Relaxed structures from a DFT study of RhH(PF3)4 adsorbed on Rh(111) precovered with 5.7 NH per nm²

They can include metastable forms and reference structures, such as a clean host or a free molecule. Learned potentials proposed many of the starting structures, and made any amorphous part.

A slab (F12H10N9P4Rh101), relaxed in rev-vdW-DF2 with the first 50 atoms held:
136
Lattice="13.4753 0 0 -6.7377 11.67 0 0 0 27.5" pbc="T T F"
Rh 0 1.556 6
Rh 2.695 1.556 6
Rh 5.39 1.556 6
Rh 8.085 1.556 6
Rh 10.78 1.556 6
Rh -1.347 3.89 6
Rh 1.348 3.89 6
Rh 4.043 3.89 6
Rh 6.738 3.89 6
Rh 9.433 3.89 6
Rh -2.695 6.224 6
Rh 0 6.224 6
Rh 2.695 6.224 6
Rh 5.39 6.224 6
Rh 8.085 6.224 6
Rh -4.043 8.558 6
Rh -1.347 8.558 6
Rh 1.348 8.558 6
Rh 4.043 8.558 6
Rh 6.738 8.558 6
Rh -5.39 10.892 6
Rh -2.695 10.892 6
Rh 0 10.892 6
Rh 2.695 10.892 6
Rh 5.39 10.892 6
Rh 1.348 0.778 8.2
Rh 4.043 0.778 8.2
Rh 6.738 0.778 8.2
Rh 9.433 0.778 8.2
Rh 12.128 0.778 8.2
Rh 0 3.112 8.2
Rh 2.695 3.112 8.2
Rh 5.39 3.112 8.2
Rh 8.085 3.112 8.2
Rh 10.78 3.112 8.2
Rh -1.347 5.446 8.2
Rh 1.348 5.446 8.2
Rh 4.043 5.446 8.2
Rh 6.738 5.446 8.2
Rh 9.433 5.446 8.2
Rh -2.695 7.78 8.2
Rh 0 7.78 8.2
Rh 2.695 7.78 8.2
Rh 5.39 7.78 8.2
Rh 8.085 7.78 8.2
Rh -4.043 10.114 8.2
Rh -1.347 10.114 8.2
Rh 1.348 10.114 8.2
Rh 4.043 10.114 8.2
Rh 6.738 10.114 8.2
Rh 8.089 0.005 10.349
Rh 1.341 2.325 10.344
Rh 6.731 2.338 10.344
Rh 5.393 4.671 10.339
Rh 10.779 4.666 10.343
Rh -4.052 11.668 10.337
Rh 5.385 0.004 10.367
Rh 10.775 0.006 10.387
Rh 4.015 2.317 10.405
Rh 9.431 2.334 10.36
Rh 12.12 2.321 10.394
Rh 0.01 4.664 10.367
Rh 2.695 4.666 10.379
Rh 8.091 4.679 10.379
Rh -1.343 7.004 10.365
Rh 1.352 7.003 10.369
Rh 4.045 7.005 10.369
Rh 6.751 7.015 10.413
Rh 9.417 6.997 10.432
Rh -5.377 9.312 10.408
Rh -2.7 9.333 10.373
Rh -0.001 9.336 10.383
Rh 2.698 9.333 10.351
Rh 5.395 9.351 10.373
Rh -6.726 11.665 10.384
Rh 1.361 3.83 12.534
Rh 6.723 3.899 12.489
Rh -1.341 8.602 12.498
Rh 2.646 10.848 12.549
Rh 5.389 1.607 12.567
Rh -1.342 3.942 12.563
Rh 4.085 3.877 12.605
Rh 9.423 3.883 12.556
Rh -2.683 6.186 12.607
Rh 5.371 6.22 12.593
Rh 4.074 8.597 12.574
Rh 6.654 8.606 12.615
Rh -5.366 10.856 12.602
Rh -2.674 10.866 12.561
Rh -0.014 1.56 12.713
Rh 2.737 1.559 12.745
Rh 8.075 1.58 12.695
Rh 10.758 1.56 12.692
Rh 0.018 6.208 12.717
Rh 2.717 6.201 12.715
Rh 1.361 8.516 12.681
Rh -0.03 10.921 12.721
Rh 5.371 10.891 12.684
Rh 8.048 6.1 12.842
Rh -3.89 8.525 12.82
H 8.032 7.83 13.339
N 1.37 10.097 13.849
N -3.99 11.553 13.826
N 12.102 0.773 13.903
N 6.639 0.885 13.883
N 1.345 2.425 13.884
N 9.428 2.429 13.867
N -1.393 5.414 13.876
N 4.124 5.395 13.873
N 1.367 6.99 13.923
P 5.058 9.361 14.512
F -1.505 8.603 14.787
H 12.101 0.732 14.93
H 6.622 0.901 14.911
H 1.35 2.468 14.911
H 9.383 2.51 14.892
F 7.21 3.93 14.863
H -1.473 5.399 14.9
H 4.222 5.428 14.896
H 1.457 10.148 14.872
H -3.991 11.468 14.851
H 1.352 7.023 14.951
P -3.194 8.312 15.013
P 7.718 5.545 15.053
Rh 8.037 7.86 15.132
F 3.848 10.074 15.348
F 5.007 8.034 15.451
F 6.167 10.077 15.496
F 8.871 5.028 16.033
F -2.717 7.132 16.002
F -3.178 9.581 16.016
F 6.457 5.668 16.065
P 7.838 8.149 17.286
F -5.419 9.603 17.873
F 6.475 7.837 18.016
F 8.792 7.378 18.282

A slab (F12H10N9P4Rh101), relaxed in rev-vdW-DF2 with the first 50 atoms held:
136
Lattice="13.4753 0 0 -6.7377 11.67 0 0 0 27.5" pbc="T T F"
Rh 0 1.556 6
Rh 2.695 1.556 6
Rh 5.39 1.556 6
Rh 8.085 1.556 6
Rh 10.78 1.556 6
Rh -1.347 3.89 6
Rh 1.348 3.89 6
Rh 4.043 3.89 6
Rh 6.738 3.89 6
Rh 9.433 3.89 6
Rh -2.695 6.224 6
Rh 0 6.224 6
Rh 2.695 6.224 6
Rh 5.39 6.224 6
Rh 8.085 6.224 6
Rh -4.043 8.558 6
Rh -1.347 8.558 6
Rh 1.348 8.558 6
Rh 4.043 8.558 6
Rh 6.738 8.558 6
Rh -5.39 10.892 6
Rh -2.695 10.892 6
Rh 0 10.892 6
Rh 2.695 10.892 6
Rh 5.39 10.892 6
Rh 1.348 0.778 8.2
Rh 4.043 0.778 8.2
Rh 6.738 0.778 8.2
Rh 9.433 0.778 8.2
Rh 12.128 0.778 8.2
Rh 0 3.112 8.2
Rh 2.695 3.112 8.2
Rh 5.39 3.112 8.2
Rh 8.085 3.112 8.2
Rh 10.78 3.112 8.2
Rh -1.347 5.446 8.2
Rh 1.348 5.446 8.2
Rh 4.043 5.446 8.2
Rh 6.738 5.446 8.2
Rh 9.433 5.446 8.2
Rh -2.695 7.78 8.2
Rh 0 7.78 8.2
Rh 2.695 7.78 8.2
Rh 5.39 7.78 8.2
Rh 8.085 7.78 8.2
Rh -4.043 10.114 8.2
Rh -1.347 10.114 8.2
Rh 1.348 10.114 8.2
Rh 4.043 10.114 8.2
Rh 6.738 10.114 8.2
Rh 4.041 2.33 10.347
Rh -2.699 4.674 10.34
Rh 4.039 6.997 10.34
Rh 1.346 11.668 10.336
Rh 5.385 0.005 10.352
Rh 13.473 0 10.355
Rh -1.352 2.342 10.375
Rh 1.346 2.338 10.401
Rh 6.744 2.338 10.383
Rh 9.436 2.338 10.393
Rh -0.024 4.667 10.391
Rh 2.697 4.662 10.357
Rh 5.388 4.673 10.372
Rh 8.082 4.682 10.366
Rh -1.352 6.994 10.391
Rh 1.344 7.013 10.361
Rh 6.739 7.019 10.421
Rh 9.414 7.005 10.412
Rh -2.688 9.326 10.37
Rh -0.001 9.341 10.367
Rh 2.693 9.321 10.376
Rh 5.39 9.325 10.375
Rh 8.087 9.325 10.415
Rh -4.042 11.669 10.361
Rh 4.043 11.667 10.35
Rh 4.058 3.866 12.544
Rh 6.746 3.913 12.498
Rh 1.328 3.953 12.541
Rh 5.365 10.874 12.492
Rh 9.382 3.918 12.578
Rh -2.723 6.246 12.588
Rh 5.366 6.223 12.593
Rh -3.968 8.62 12.607
Rh 4.016 8.582 12.574
Rh 1.339 8.656 12.598
Rh -5.379 10.928 12.575
Rh -2.678 10.864 12.572
Rh 0.003 10.946 12.562
Rh 2.712 10.853 12.588
Rh 10.801 1.542 12.662
Rh 0.024 1.568 12.697
Rh 2.7 1.573 12.716
Rh 5.363 1.573 12.68
Rh 8.112 1.57 12.749
Rh -1.387 3.913 12.735
Rh 2.714 6.216 12.713
Rh -1.355 8.599 12.677
Rh 7.995 6.137 12.845
Rh 0.018 6.26 12.763
Rh 6.679 8.708 12.878
H 8.16 7.823 13.379
N 10.653 4.753 13.837
N 4.096 7.072 13.836
N 1.356 0.707 13.891
N 6.691 0.75 13.858
N 9.503 0.676 13.869
N 12.141 2.301 13.898
N 4.054 2.443 13.89
N 1.383 5.358 13.904
N 0.041 7.914 13.869
P -2.515 9.621 14.51
F 6.849 4.034 14.812
H 1.364 0.599 14.914
H 6.66 0.638 14.88
H 9.525 0.63 14.896
H 12.109 2.271 14.926
H 4.102 2.496 14.916
H 10.569 4.769 14.863
H 1.395 5.315 14.93
H 4.164 7.099 14.862
H 0.038 7.948 14.896
F 5.2 10.523 14.852
P 7.414 5.645 15.018
P 6.373 9.297 15.074
Rh 8.176 7.823 15.167
F -1.298 10.306 15.356
F -2.454 8.294 15.478
F -3.641 10.319 15.458
F 6.119 5.851 15.951
F 7.111 10.365 16.038
F 8.483 5.024 16.067
F 5.363 8.595 16.104
P 8.496 7.826 17.323
F -3.774 6.981 17.903
F -4.669 9.173 18.087
F 7.375 7.285 18.296

A slab (F12H10N9P4Rh101), relaxed in rev-vdW-DF2 with the first 50 atoms held:
136
Lattice="13.4753 0 0 -6.7377 11.67 0 0 0 27.5" pbc="T T F"
Rh 0 1.556 6
Rh 2.695 1.556 6
Rh 5.39 1.556 6
Rh 8.085 1.556 6
Rh 10.78 1.556 6
Rh -1.347 3.89 6
Rh 1.348 3.89 6
Rh 4.043 3.89 6
Rh 6.738 3.89 6
Rh 9.433 3.89 6
Rh -2.695 6.224 6
Rh 0 6.224 6
Rh 2.695 6.224 6
Rh 5.39 6.224 6
Rh 8.085 6.224 6
Rh -4.043 8.558 6
Rh -1.347 8.558 6
Rh 1.348 8.558 6
Rh 4.043 8.558 6
Rh 6.738 8.558 6
Rh -5.39 10.892 6
Rh -2.695 10.892 6
Rh 0 10.892 6
Rh 2.695 10.892 6
Rh 5.39 10.892 6
Rh 1.348 0.778 8.2
Rh 4.043 0.778 8.2
Rh 6.738 0.778 8.2
Rh 9.433 0.778 8.2
Rh 12.128 0.778 8.2
Rh 0 3.112 8.2
Rh 2.695 3.112 8.2
Rh 5.39 3.112 8.2
Rh 8.085 3.112 8.2
Rh 10.78 3.112 8.2
Rh -1.347 5.446 8.2
Rh 1.348 5.446 8.2
Rh 4.043 5.446 8.2
Rh 6.738 5.446 8.2
Rh 9.433 5.446 8.2
Rh -2.695 7.78 8.2
Rh 0 7.78 8.2
Rh 2.695 7.78 8.2
Rh 5.39 7.78 8.2
Rh 8.085 7.78 8.2
Rh -4.043 10.114 8.2
Rh -1.347 10.114 8.2
Rh 1.348 10.114 8.2
Rh 4.043 10.114 8.2
Rh 6.738 10.114 8.2
Rh 2.695 0.002 10.342
Rh 5.381 0.005 10.331
Rh 8.083 0.002 10.35
Rh 4.045 2.329 10.337
Rh 12.124 2.336 10.35
Rh -2.692 4.672 10.33
Rh -0.001 9.338 10.345
Rh 0.005 0.006 10.357
Rh 10.779 0 10.358
Rh 1.36 2.334 10.406
Rh 6.731 2.325 10.386
Rh 9.438 2.345 10.357
Rh -0.01 4.657 10.365
Rh 2.694 4.66 10.364
Rh 5.4 4.677 10.361
Rh 8.086 4.689 10.366
Rh -1.346 6.998 10.359
Rh 1.355 7.007 10.363
Rh 4.043 6.998 10.35
Rh 6.746 7.021 10.426
Rh 9.42 7.009 10.439
Rh -5.38 9.323 10.429
Rh -2.706 9.344 10.419
Rh 2.698 9.336 10.353
Rh 5.382 9.326 10.404
Rh -0.007 1.572 12.546
Rh 4.078 3.88 12.533
Rh 6.754 3.861 12.484
Rh -1.263 8.495 12.496
Rh -0.022 10.877 12.518
Rh 5.413 10.924 12.473
Rh 8.1 1.598 12.574
Rh 1.328 3.913 12.596
Rh 9.419 3.924 12.578
Rh -2.65 6.224 12.575
Rh 0.031 6.233 12.6
Rh 5.381 6.208 12.558
Rh 1.319 8.599 12.574
Rh -5.408 10.925 12.562
Rh 10.776 1.545 12.704
Rh 5.442 1.572 12.741
Rh 2.693 6.187 12.721
Rh 4.008 8.552 12.714
Rh -2.689 10.903 12.713
Rh 2.674 10.929 12.673
Rh 2.651 1.622 12.758
Rh -1.36 3.876 12.75
Rh 8 6.103 12.883
Rh -3.845 8.557 12.883
Rh 6.645 8.712 12.886
H 8.095 7.814 13.336
N 10.697 4.743 13.837
N 9.351 0.836 13.885
N -1.257 2.231 13.887
N 4.074 2.488 13.874
N 1.277 5.419 13.882
N 4.128 6.922 13.864
N 2.595 9.364 13.856
N -4.157 11.639 13.856
N -1.211 11.594 13.863
H 9.33 0.835 14.912
H -1.226 2.181 14.914
H 4.109 2.554 14.9
F 7.036 3.867 14.884
H 10.624 4.787 14.863
H 1.211 5.409 14.906
H 4.198 6.91 14.891
F -1.428 8.812 14.888
H 2.581 9.337 14.885
F 5.205 10.705 14.871
H -1.189 11.526 14.889
H -4.198 11.571 14.882
P 7.495 5.476 14.998
P -3.059 8.433 15.001
P 6.358 9.481 15
Rh 8.084 7.813 15.18
F 6.156 5.716 15.863
F -2.623 7.154 15.875
F 7.233 10.522 15.866
F 8.563 5.022 16.122
F 5.406 8.804 16.12
F -3.181 9.603 16.114
P 8.08 7.812 17.365
F 6.884 7.141 18.151
F 9.253 7.118 18.166
F 8.088 9.181 18.157

A slab (F12H10N9P4Rh101), relaxed in rev-vdW-DF2 with the first 50 atoms held:
136
Lattice="13.4753 0 0 -6.7377 11.67 0 0 0 27.5" pbc="T T F"
Rh 0 1.556 6
Rh 2.695 1.556 6
Rh 5.39 1.556 6
Rh 8.085 1.556 6
Rh 10.78 1.556 6
Rh -1.347 3.89 6
Rh 1.348 3.89 6
Rh 4.043 3.89 6
Rh 6.738 3.89 6
Rh 9.433 3.89 6
Rh -2.695 6.224 6
Rh 0 6.224 6
Rh 2.695 6.224 6
Rh 5.39 6.224 6
Rh 8.085 6.224 6
Rh -4.043 8.558 6
Rh -1.347 8.558 6
Rh 1.348 8.558 6
Rh 4.043 8.558 6
Rh 6.738 8.558 6
Rh -5.39 10.892 6
Rh -2.695 10.892 6
Rh 0 10.892 6
Rh 2.695 10.892 6
Rh 5.39 10.892 6
Rh 1.348 0.778 8.2
Rh 4.043 0.778 8.2
Rh 6.738 0.778 8.2
Rh 9.433 0.778 8.2
Rh 12.128 0.778 8.2
Rh 0 3.112 8.2
Rh 2.695 3.112 8.2
Rh 5.39 3.112 8.2
Rh 8.085 3.112 8.2
Rh 10.78 3.112 8.2
Rh -1.347 5.446 8.2
Rh 1.348 5.446 8.2
Rh 4.043 5.446 8.2
Rh 6.738 5.446 8.2
Rh 9.433 5.446 8.2
Rh -2.695 7.78 8.2
Rh 0 7.78 8.2
Rh 2.695 7.78 8.2
Rh 5.39 7.78 8.2
Rh 8.085 7.78 8.2
Rh -4.043 10.114 8.2
Rh -1.347 10.114 8.2
Rh 1.348 10.114 8.2
Rh 4.043 10.114 8.2
Rh 6.738 10.114 8.2
Rh 5.386 0.004 10.32
Rh 8.084 0.007 10.347
Rh 4.04 2.329 10.346
Rh -2.694 4.674 10.33
Rh 4.044 6.996 10.348
Rh 0.004 9.34 10.347
Rh 2.699 0 10.358
Rh 10.783 0.003 10.36
Rh -1.35 2.335 10.375
Rh 1.344 2.335 10.396
Rh 6.728 2.324 10.385
Rh 9.438 2.349 10.356
Rh -0.014 4.657 10.367
Rh 2.698 4.66 10.363
Rh 5.398 4.674 10.362
Rh 8.085 4.687 10.364
Rh -1.346 6.997 10.356
Rh 1.356 7.007 10.365
Rh 6.748 7.023 10.422
Rh 9.418 7.009 10.435
Rh -2.701 9.33 10.387
Rh 2.698 9.337 10.353
Rh 5.38 9.324 10.406
Rh 6.738 11.664 10.355
Rh -5.38 9.317 10.462
Rh 4.079 3.872 12.543
Rh 6.755 3.861 12.483
Rh -1.272 8.505 12.489
Rh -0.009 10.886 12.531
Rh 5.378 10.914 12.472
Rh 8.098 1.603 12.575
Rh 9.414 3.934 12.58
Rh 1.333 3.953 12.575
Rh 0.022 6.247 12.606
Rh 5.383 6.211 12.556
Rh -2.665 6.254 12.572
Rh 1.319 8.603 12.574
Rh -5.333 10.939 12.589
Rh -2.656 10.901 12.578
Rh 0.022 1.571 12.691
Rh 2.697 1.597 12.723
Rh 5.427 1.562 12.737
Rh 10.774 1.554 12.688
Rh -1.371 3.898 12.726
Rh 2.699 6.195 12.724
Rh 4.017 8.557 12.712
Rh 2.672 10.933 12.667
Rh 7.999 6.109 12.884
Rh -3.863 8.628 12.884
Rh 6.666 8.736 12.871
H 8.104 7.812 13.334
N 10.694 4.771 13.828
N -1.291 11.561 13.827
N 1.357 0.732 13.898
N 9.354 0.839 13.881
N 12.143 2.294 13.902
N 4.069 2.467 13.885
N 1.275 5.437 13.884
N 4.135 6.928 13.862
N 2.597 9.369 13.852
H 1.343 0.663 14.923
H 9.329 0.831 14.909
H 12.122 2.275 14.93
H 4.103 2.528 14.911
F 7.021 3.872 14.879
H 10.62 4.811 14.854
H 1.21 5.413 14.908
H 4.203 6.92 14.889
F -1.437 8.913 14.899
H 2.585 9.347 14.88
F 5.218 10.705 14.853
H -1.31 11.463 14.851
P 7.489 5.48 14.994
P -3.061 8.529 14.991
P 6.352 9.452 15.012
Rh 8.079 7.82 15.179
F 6.157 5.721 15.871
F -2.631 7.244 15.864
F 7.182 10.48 15.946
F 8.564 5.017 16.109
F 5.352 8.77 16.081
F -3.221 9.68 16.104
P 8.093 7.804 17.364
F 9.229 7.03 18.144
F 6.864 7.195 18.151
F -5.285 9.159 18.171

A slab (F12H10N9P4Rh101), relaxed in rev-vdW-DF2 with the first 50 atoms held:
136
Lattice="13.4753 0 0 -6.7377 11.67 0 0 0 27.5" pbc="T T F"
Rh 0 1.556 6
Rh 2.695 1.556 6
Rh 5.39 1.556 6
Rh 8.085 1.556 6
Rh 10.78 1.556 6
Rh -1.347 3.89 6
Rh 1.348 3.89 6
Rh 4.043 3.89 6
Rh 6.738 3.89 6
Rh 9.433 3.89 6
Rh -2.695 6.224 6
Rh 0 6.224 6
Rh 2.695 6.224 6
Rh 5.39 6.224 6
Rh 8.085 6.224 6
Rh -4.043 8.558 6
Rh -1.347 8.558 6
Rh 1.348 8.558 6
Rh 4.043 8.558 6
Rh 6.738 8.558 6
Rh -5.39 10.892 6
Rh -2.695 10.892 6
Rh 0 10.892 6
Rh 2.695 10.892 6
Rh 5.39 10.892 6
Rh 1.348 0.778 8.2
Rh 4.043 0.778 8.2
Rh 6.738 0.778 8.2
Rh 9.433 0.778 8.2
Rh 12.128 0.778 8.2
Rh 0 3.112 8.2
Rh 2.695 3.112 8.2
Rh 5.39 3.112 8.2
Rh 8.085 3.112 8.2
Rh 10.78 3.112 8.2
Rh -1.347 5.446 8.2
Rh 1.348 5.446 8.2
Rh 4.043 5.446 8.2
Rh 6.738 5.446 8.2
Rh 9.433 5.446 8.2
Rh -2.695 7.78 8.2
Rh 0 7.78 8.2
Rh 2.695 7.78 8.2
Rh 5.39 7.78 8.2
Rh 8.085 7.78 8.2
Rh -4.043 10.114 8.2
Rh -1.347 10.114 8.2
Rh 1.348 10.114 8.2
Rh 4.043 10.114 8.2
Rh 6.738 10.114 8.2
Rh -0.001 0.001 10.333
Rh 2.682 0.005 10.382
Rh 5.388 0.007 10.368
Rh 8.083 -0.001 10.389
Rh 10.781 0.001 10.365
Rh 1.341 2.328 10.36
Rh 4.049 2.336 10.362
Rh 6.739 2.336 10.353
Rh 9.43 2.334 10.358
Rh 12.127 2.329 10.388
Rh -2.695 4.67 10.364
Rh -0.002 4.668 10.384
Rh 2.69 4.675 10.36
Rh 5.389 4.664 10.386
Rh 8.083 4.669 10.377
Rh -4.043 7.006 10.357
Rh -1.346 7.006 10.396
Rh 1.34 7.004 10.351
Rh 4.037 7.001 10.369
Rh 6.741 6.995 10.366
Rh -2.713 9.337 10.369
Rh 0.006 9.332 10.359
Rh 2.688 9.334 10.382
Rh 5.389 9.341 10.353
Rh 8.075 9.339 10.394
Rh 9.425 3.901 12.502
Rh -0.037 1.577 12.611
Rh 2.749 1.556 12.617
Rh 5.406 1.581 12.602
Rh 10.758 1.601 12.615
Rh 1.358 3.833 12.604
Rh -1.339 3.858 12.614
Rh 6.725 3.95 12.608
Rh 4.021 3.954 12.611
Rh 2.681 6.241 12.595
Rh 5.376 6.215 12.633
Rh 6.713 8.543 12.596
Rh -4.088 8.572 12.606
Rh -1.359 8.625 12.583
Rh 1.386 8.589 12.605
Rh 4.054 8.621 12.605
Rh -5.351 10.89 12.608
Rh -2.725 10.932 12.638
Rh -0.017 10.858 12.601
Rh 2.7 10.881 12.626
Rh 5.4 10.911 12.605
Rh 8.074 1.561 12.722
Rh -2.684 6.234 12.701
Rh 0.008 6.233 12.707
Rh 8.087 6.189 12.661
N 0.023 0.005 13.804
N 6.671 2.417 13.848
N 2.716 3.111 13.844
N 5.359 7.794 13.833
N 9.486 0.757 13.87
N -1.344 5.369 13.885
N 1.421 7.064 13.852
N 9.392 7.053 13.852
N -1.377 10.147 13.853
H 6.735 11.667 14.831
H 9.519 0.754 14.896
H 6.604 2.432 14.873
H 2.704 3.111 14.87
H -1.35 5.359 14.912
H -4.068 7.108 14.876
H 1.509 7.089 14.875
H 5.328 7.849 14.856
H -1.358 10.13 14.879
H 7.144 6.1 15.605
F 8.628 3.345 16.101
F 4.856 3.877 16.14
F 3.943 6.076 16.111
F 10.146 5.161 16.309
F -4.676 8.794 16.395
F 6.468 9.245 16.398
P 5.041 5.254 16.892
P 8.795 4.655 16.964
P 7.491 8.263 17.104
Rh 7.094 6.068 17.236
F 9.431 3.981 18.25
F 4.166 4.907 18.17
F 7.643 9.068 18.46
P 7.026 5.98 19.492
F 6.765 4.593 20.187
F 8.297 6.415 20.311
F 5.951 6.832 20.262
